DFT results

We ran r2SCAN+rVV10 on GdH2Cl (R-3m, no. 166) and found that its calculated monolayer Eg,dir − Eg is 0.27 eV, its depth of the highest occupied state below the vacuum level in an isolated layer is 5.80 eV, its work function difference ΔΦ between the two faces of a free-standing layer is 0.00 eV, its calculated band gap shift of the free-standing single layer relative to the bulk is 0.02 eV and its isolated-layer net areal moment density m/A is 0 μB per nm².
We ran r2SCAN+rVV10 on rhombohedral Sb2Se3 (R-3m) and found that its calculated monolayer Eg,dir − Eg is 0.26 eV, its depth of the highest occupied state below the vacuum level in an isolated layer is 5.59 eV, its work function difference ΔΦ between the two faces of a free-standing layer is 0.00 eV, its calculated band gap shift of the free-standing single layer relative to the bulk is 0.62 eV and its isolated-layer net areal moment density m/A is 0 μB per nm².
We ran r2SCAN+rVV10 on UGeTe4 (Cmc21, no. 36) and found that its calculated monolayer Eg,dir − Eg is 0.07 eV, its depth of the highest occupied state below the vacuum level in an isolated layer is 4.85 eV, its work function difference ΔΦ between the two faces of a free-standing layer is 0.00 eV, its calculated band gap shift of the free-standing single layer relative to the bulk is -0.36 eV and its isolated-layer net areal moment density m/A is 0 μB per nm².
We ran r2SCAN+rVV10 on Ga2Se3 (P-3m1, no. 164) (orbitals: Ga Se) and found that its calculated monolayer Eg,dir − Eg is 0.39 eV, its depth of the highest occupied state below the vacuum level in an isolated layer is 6.11 eV, its work function difference ΔΦ between the two faces of a free-standing layer is 0.00 eV, its calculated band gap shift of the free-standing single layer relative to the bulk is 0.15 eV and its isolated-layer net areal moment density m/A is 0 μB per nm².